First-principles data

VRu₂Zn (space group P4/mmm, #123)
functional: HSE06
near-Fermi-level density of states (DOS, window half-width ≈ 0.2 eV): 0.439 states/eV per atom
mean Fermi velocity ⟨vF⟩: 4.850 10⁵ m/s

GaCl₂I (space group P-1, #2), under 0.5 GPa
functional: MACE-MPA-0+D3(BJ) (machine-learned potential)
remark: without LO-TO splitting
highest-frequency Γ mode without LO–TO splitting: 392 cm^-1

BaMgLi₂V₂O₈ (space group P-3, #147)
functional: PET-OMAD-S (machine-learned potential)
B0: 81 GPa

Hf₂GeSiO₈ (space group Cmm2, #35)
functional: MACE-MPA-0 (machine-learned potential)
mean atomic volume: 10.6 Å³ per atom

MgZnHgCl₆ (space group Cm, #8)
functional: rVV10
remark: doubtful
hole conductivity effective mass (directional harmonic mean): 1.139 mₑ

CaGeP₂ (space group I-42d, #122)
functional: r2SCAN
density: 3.146 g/cc
average distance from each atom to its closest neighbor: 2.455 Å
lattice parameter a: 6.682 Å
unit-cell parameter c: 8.260 Å
mean distance d_avg of the 4 nearest atoms from the Ca site: 2.896 Å

Y₂NBi (space group P4/nmm, #129)
functional: PBEsol
formation energy per atom: -1.38 eV atom⁻¹

CmPd₂ (space group Fd-3m, #227)
functional: LDA
remark: not the ground state
near-Fermi-level density of states (DOS, window half-width ≈ 0.2 eV): 0.501 states/eV per atom
spin polarisation near the Fermi level: -20.65 %
maximum local spin moment: 6.600 μ_B

RuGa₂ (space group Fddd, #70), under 3 GPa
functional: PET-OMat-S (machine-learned potential)
remark: without LO-TO splitting
highest-frequency Γ mode without LO–TO splitting: 284 cm^-1

Mg3CdS4 (space group P-43m), -2.25% uniaxial strain along [001], other dimensions held
functional: PET-OMAD-S (machine-learned potential)
strain-induced change in total energy: 2.564 meV per atom
σ_uniaxial (tensile > 0): -1.591 GPa

2H-BaNiO₃, -1% [0001] uniaxial strain
functional: PBEsol
frequency of the lowest Γ-point optical mode (negative values denote imaginary frequencies): 15.51 cm^-1

In₃Ga₂As₄Sb (space group R3m, #160), (0001) plane strained biaxially by +2%
functional: r2SCAN+D3(BJ)-ATM
strain-induced change in total energy: 8.024 meV per atom
avg. in-plane stress (+ = tension): 2.291 GPa